First-principles data

monoclinic HfO2 (P21/c), S on O's site next to Zr on Hf's site, charge -1, spin 1/2, on the O site with 3 Hf at a mean 2.08 Å, about C1 symmetry, nucleus: Hf with 6 O at 2.04 to 2.34 Å and 1 S at 2.37 Å, 4.47 Å from the atom with the most spin | HSE06 hybrid DFT (remark: hardly checked against measurements for such a metal; the isotropic part lacks core polarization) | principal ¹⁷⁷Hf hyperfine value (smallest in size) 7.59 MHz | principal ¹⁷⁷Hf hyperfine value (middle in size) 7.76 MHz | principal ¹⁷⁷Hf hyperfine value (largest in size) 8.99 MHz
ordered Hf$_{0.5}$Zr$_{0.5}$O$_2$ (No. 7), N–Y complex (N$_{O}$–Y$_{Hf}$), polar orthorhombic phase, Hf and Zr in alternate (001) planes, charge +3, spin 1/2, on the O site with 2 Hf and 1 Zr at a mean 2.11 Å, about C1 symmetry, nucleus: Hf with 7 O at 2.07 to 2.34 Å, 3.19 Å from the atom with the most spin | HSE06 hybrid DFT (remark: the isotropic part lacks core polarization) | principal ¹⁷⁷Hf hyperfine value (smallest in size) 19.2 MHz | principal ¹⁷⁷Hf hyperfine value (middle in size) 19.4 MHz | principal ¹⁷⁷Hf hyperfine value (largest in size) 27.6 MHz